[LAK on r²SCAN geometries] rutile GeO2 (P42/mnm) doped with Ti on 2.08% of the Ge sites (7.5×10²⁰ cm⁻³), periodic dopants in charge state q = 0, undoped lattice parameters from r2SCAN, w/o SOC (remark: not checked against measurements): lowest Ti d-level centroid in the CB, E − E_VBM = 3.54 eV, low-energy edge of the lowest titanium d level in the conduction band above the valence-band edge = 3.45 eV, upper edge of the lowest Ti d-derived band in the conduction band, above the VBM = 3.62 eV, filling of the lowest Ti d level in the conduction band = 0.0 %, Ti site-projected fraction of the lowest Ti d-like CB state = 81 %
[TASK] substitutional C on the Si site near the SiO2/4H-SiC(11-20) interface, on the 4H-SiC side, 2.3 Å from interface 1, site with 4 C nearest neighbors (remark: one site in one model; shallow levels aren't counted): stable charge state across the 4H-SiC band gap = 0.00 e
[r²SCAN+rVV10//rev-vdW-DF2] SiHCl3* dissociation into SiHCl2* and Cl* on the Si-terminated (112) surface of tetragonal MoSi2 with 5.6 preadsorbed I atoms per nm², simulation cell of 1.24 nm² in the surface plane (remark: not checked against measurements; the surface itself rearranges; the layer rearranges into a higher form than its reference, and a lower one may exist; the search may have missed a lower arrangement of the layer): ΔE of reaction with adsorbates at infinite separation = 0.56 eV
[r²SCAN+rVV10 on rescaled r²SCAN geometries] ZrB2 in P6/mmm, No. 191, F at a vacancy trap on the Zr sublattice, fluorine with 1 B in its first coordination shell (remark: not checked against measurements): interstitial F–vacancy binding energy without zero-point correction (positive = attractive) = 3.10 eV, E_b(F–vacancy) for interstitial F (positive = bound, incl. r²SCAN ZPE) = 3.13 eV
[CCSD(T)//ωB97X-D3(BJ)] gas-phase oxidative addition MoHCp(CO)2 + H2 → MoH3Cp(CO)2 (remark: the same calculation in ωB97M-V missed its lab check on transition metals' reaction enthalpies): enthalpy change from reactants to products at 298 K = -114.3 kJ mol⁻¹
[binary-encounter-Bethe (BEB) theory on G0W0 levels//ωB97X-D3(BJ)] gaseous AlMe(NH3), name: ammine(methyl)aluminium (remark: not checked against measurements): Maxwellian-averaged ionization rate coefficient at an electron temperature of 2 eV = 2e-15 m³/s, Maxwellian-averaged ionization rate coefficient at an electron temperature of 3 eV = 8.5e-15 m³/s, Maxwellian-averaged ionization rate coefficient at an electron temperature of 5 eV = 3.2e-14 m³/s, Maxwellian-averaged ionization rate coefficient at an electron temperature of 10 eV = 1.1e-13 m³/s
[DD-r²SCAN] monoclinic ZrO2, C substitutional on O (C(O)), oxygen site having 4 zirconium neighbours, mean distance 2.21 Å, excess of spin-up over spin-down worth 0 μB at charge 0 and 1 μB at charge -1, charge 0 relaxed to a metastable form (remark: one charge is never the lowest (negative U); a lower electronic state was found; the host also self-traps holes; such values missed their lab check): vertical transition energy for radiative hole capture, initial charge state -1 = 1.03 eV
[r²SCAN+rVV10] Si40C44H60 model of a-SiC:H at 42 at% H, reaction Si-C + CH3OH → Si-OCH3 + H-C of one molecule with one Si-C bond, at one 1.88 Å bond picked for a low transition state, with the attacked Si bonded to 4 C, and the leaving C to 4 Si at angles of 85°, 119° and 137° to the bond, at the transition state (remark: the glass is a bond-switching model; other bonds change too; the attacked bond doesn't fully break): q_Bader(attacked Si) = 2.74 e, Bader charge on the leaving C atom = -2.57 e, Bader charge of the oxygen from the molecule = -1.27 e, AIM charge on the hydrogen atom being transferred = 0.39 e
[LAK on r²SCAN geometries] a-GaZnO (Ga:Zn = 1:2), O atom (bonded to 4 Zn; 3.66 Å from the defect) at an O vacancy holding one H (charge +1; as H on metal; the missing O was bonded to 1 Ga and 3 Zn; nearest metals Ga at 1.7 Å, Zn at 2.2 Å, Zn at 2.3 Å, Zn at 2.6 Å and Zn at 3.4 Å) (remark: such values missed their lab check; a learned potential made the glass): electric quadrupole coupling constant C_Q of the O-17 nucleus = 3.77 MHz
[RPBE//rev-vdW-DF2] surface reaction cyclo[C(CH2CO)CHCHCHCH](ads) → cyclo[C(CH2)CHCHCHCH](ads) + CO(ads) on Ir(100): E_a from the adsorbed reactant = 0.62 eV
[r²SCAN] a-InGaO (In:Ga = 1:1), In atom (bonded to 5 O; to 6 O without the defect; 3.83 Å from the defect) at an O vacancy holding one H (charge -1; as H on metal; the missing O was bonded to 1 In and 2 Ga; nearest metals Ga at 1.7 Å, In at 2.0 Å, Ga at 3.0 Å, Ga at 3.5 Å and Ga at 3.5 Å) (remark: not checked against measurements; a learned potential made the glass; it may ionize in a larger cell; metals trap two of the electrons, and in HSE06 such forms are almost never as stable as charge +1; includes a lasting rearrangement of the glass; without the cell's charged background, about 0.2 eV higher per unit of positive charge; with the core hole its sign may differ): In 1s binding energy shift in the initial-state approximation, relative to the In mean in the pristine film = -0.22 eV, initial-state In 1s core-level binding energy shift relative to the same atom in the defect-free structure = -0.57 eV
[PBEsol on r²SCAN+rVV10 geometries] short-circuited CoSi2(001)/Hf0.5Zr0.5O2(001)/CoSi2(001) capacitor with a ferroelectric Pca2_1 film and Si-terminated electrodes, 8 cation planes thick, ordered alloy, fluorite-type CoSi2 strained to fit the film, abrupt single-domain model, polarization counted from cubic fluorite, with 1/2 O added for each outermost cation at its top interface, polarized toward the top interface (remark: not checked against measurements; the electrode is strained by up to 5.1%; includes any change in the interface's reconstruction): energy of the oxidized interface relative to the stoichiometric one (uncorrected, referenced to O2 at 0 K) = -3.74 eV per O added
[harmonic transition-state theory on r²SCAN+rVV10//rev-vdW-DF2] dissociation of adsorbed HCOOH into adsorbed HCO and adsorbed OH on Ru(0001) bearing 0.6 p-cymene molecules per nm², 1.59 nm² cell, cymene: p-cymene (remark: the same calculation in rev-vdW-DF2 missed its lab check on clean surfaces' barriers; an adsorbed state may be short-lived): log10 of the reverse reaction rate per site in s⁻¹ at unit coverages and 300 °C = 5.0
[HSE] hexagonal La2O3 in P-3m1, No. 164, Mn substitutional on La (Mn(La)), charge +2, spin 1, about C3v symmetry, nucleus: La with 7 O at 2.35 to 2.73 Å, 4.03 Å from the atom with the most spin, mean of 6 alike: ∫(ρ↑ − ρ↓) dV over the atom's Voronoi cell = 0.000 electrons
[ωB97X-D3(BJ) (ωB97X-V for some structures)] gas-phase oxidative-addition pathway from Ru(C6H6) + HBr to RuH(C6H6)Br: entropy change of the reaction at 298 K and 1 bar = -132.9 J/(mol K), ΔZPE of reaction = 12.6 kJ mol⁻¹
[r²SCAN] a-InZnO (In:Zn = 1:3), Zn atom (bonded to 5 O at 2.02 to 2.14 Å), quenched structure 5, no defects (remark: such values missed their lab check; a learned potential made the glass; the sign means little, as η is near 1): ⁶⁷Zn C_Q = -14.3 MHz, asymmetry parameter η of the electric field gradient tensor = 0.91
[HSE06-D3(BJ) on r²SCAN+rVV10 geometries] parallel bilayer of H-WTe2 midway between AbA BcB and AbA CaC stacking, stacking written from the bottom layer up, anion sites capitalized (remark: not checked against measurements; sensitive to the layer spacing, which this method didn't relax): relative stacking energy (AbA BcB set to zero) = 42.31 meV per unit cell
[LAK on r²SCAN geometries] α-Ga2O3 (R-3c) with Nb on 1.56% of the Ga sites (6.5×10²⁰ cm⁻³), periodic array of neutral dopants, at the undoped r2SCAN lattice, no spin-orbit coupling (remark: not checked against measurements; dopant states pin the Fermi level, so the carrier count is an estimate): mean energy of the lowest majority-spin Nb d level in the conduction band above the valence band edge = 3.97 eV, bottom edge of the lowest Nb d level (majority spin) in the CB relative to the VBM = 3.97 eV, top of the lowest majority-spin Nb d level in the conduction band above the valence band edge = 3.97 eV, occupied fraction of the lowest Nb d-derived majority-spin level inside the conduction band = 96 %, Nb site-projected fraction of the lowest majority-channel Nb d-like CB state = 80 %
[r²SCAN with HSE06 band edges] ferroelectric LiTaO3 in R3c, Fe on Ta's site (remark: less sure for a partly filled d or f shell; a charge may not be stable; the host's gap is unsure; this method missed its lab check): (2+/+) double donor level above the valence band = 1.00 eV, (2+/+) double donor level below the conduction band = 4.44 eV, (+/0) donor level above the valence band = 1.03 eV, (+/0) donor level below the conduction band = 4.41 eV
[ωB97M-V/SMD//B3LYP-D4] intermediate in the aqueous cleavage of the In-O bond of In(OH)2(H2O)-OZn(OH)(H2O)2 (a cluster model of an oxide of In, Ga, Zn or Sn, such as IGZO or ITO) by H3PO4, 3 further explicit waters, etchant at 1 mol/L, a path on which the metal first binds the new group; at this point: with the bond whole and a new group other than water on the metal: In-O WBO (bond to leaving group) = 0.39, IAO-derived charge of the indium center = 1.53 e, charge of the departing O atom in the intrinsic atomic orbital basis = -1.03 e
[r²SCAN on HSE06 geometries] rutile GeO2 in P4_2/mnm, No. 136, Tc substitutional on Ge (Tc(Ge)), charge 0, spin 3/2, about D2h symmetry, nucleus: O with 3 Ge at 1.87 to 1.92 Å, 3.46 Å from the atom with the most spin, mean of 4 alike (remark: in a test radical the isotropic part was over 25% off the all-electron value): ¹⁷O Fermi contact term = -2.21 MHz, anisotropic ¹⁷O hyperfine coupling constant b (A∥ = a + 2b) = -0.30 MHz
[RPBE on rescaled r²SCAN geometries] Cu3Al in Pmmn, No. 59, free-standing (100) nanofilm (thickness 0.84 nm), setting with b longer than a, 4-atomic-layer film (remark: this method missed its lab check on elements' work functions): work function Φ = 4.61 eV
[PBEsol at r²SCAN's lattice] 4H-SiC in P6_3mc, No. 186, S-vacancy pair (S(C)–V(Si)), polytype 4H, total charge Q = -2, local symmetry Cs: interatomic distance d_S–Si from the defect S, averaged over 3 adjacent Si atoms = 2.194 Å
[HSE] beta-Ga2O3 in C2/m, No. 12, Be-Li pair (Be(Ga)–Li(Ga)), energetically preferred configuration in each charge state (remark: the supercell may bias an open shell's anisotropy; its two charges lie on unlike sites or axes; not checked against measurements): (0/-1) charge transition level above the VBM at -1.5% hydrostatic volume change = 1.294 eV, (0/-1) charge transition level above the VBM at +1.5% hydrostatic volume change = 1.240 eV, thermodynamic transition level ε(0/-1) relative to the valence band maximum under -2% biaxial strain in the (001) plane = 0.897 eV, thermodynamic transition level ε(0/-1) relative to the valence band maximum under +2% biaxial strain in the (001) plane = 1.459 eV, thermodynamic transition level ε(0/-1) relative to the valence band maximum, uniaxial stress along [100] giving -1% strain = 1.114 eV, thermodynamic transition level ε(0/-1) relative to the valence band maximum, uniaxial stress along [100] giving +1% strain = 1.414 eV